[PBEsol] RbC2N2Br (space group C2/m), -0.75% biaxial strain in the (001) plane: cell length a = 7.844 Å, lattice constant b = 4.597 Å, unit-cell parameter c = 9.592 Å, ρ = 2.134 g/cm^3, avg. NN distance rNN = 1.629 Å, smallest first-neighbour distance of bromine = 2.097 Å
[rVV10] Sb3AsO4F4 (space group P1, triclinic): VRH shear modulus G = 9.83 GPa, polycrystalline Young's modulus (Hill) = 25.36 GPa, VRH Poisson's ratio = 0.290
[DD-RSH-CAM] AgAlSiSe4 (space group I-4, tetragonal): calculated Eg = 3.3 eV
[optB88-vdW] NbV2 (space group Fd-3m, cubic): bulk elastic modulus = 189 GPa